DFT results

Calculations on GeSi$_{3}$ (#122) (uniaxially strained by +3% along [100], zero transverse strain) with Tersoff (force field) yield a lowest zone-center optical phonon frequency (negative if imaginary) of 182.2 cm-1. With DFT (PBEsol), we obtain for CdSnAsSb (Cc) an E$_{form}$ of -0.03 eV/atom.